DFT results

AcNiSbH in P3m1 | r²SCAN | color coordinate L*: 62 | a* coordinate in CIELAB color space: 0.00 | yellowness (b*): -6 | C*$_{ab}$: 6
rhombohedral SrPt$_{2}$In in R$\bar{3}$m, no. 166 | r²SCAN | magnitude of the In quadrupole coupling constant: 412 MHz | highest-frequency In NQR line: 68.7 MHz
tetragonal Hf$_{4}$Ru$_{5}$Al in P4/mmm, no. 123 | r²SCAN | avg. Im ε$_{inter}$ for λ from 800 to 2500 nm: 16
rhombohedral Zr$_{2}$BS in R$\bar{3}$m, no. 166 | r²SCAN | minimum zirconium–boron bond distance d$_{min}$: 2.41 Å | minimum zirconium–sulfur bond distance d$_{min}$: 2.69 Å